{"formula": "InGaZnO4 in the amorphous state", "case": "Ga atom (bonded to 5 O; 3.69 Å from the defect) at an O vacancy (charge 0; the missing O was bonded to 1 In, 2 Ga and 1 Zn; nearest metals In at 1.6 Å, Zn at 2.0 Å, Ga at 2.3 Å, Ga at 2.5 Å and Ga at 2.8 Å)", "xc": "HSE06 on r²SCAN geometries", "remark": "such values missed their lab check; a learned potential made the glass", "⁷¹Ga quadrupole coupling C_Q (eQV_zz/h) [MHz]": -15.4}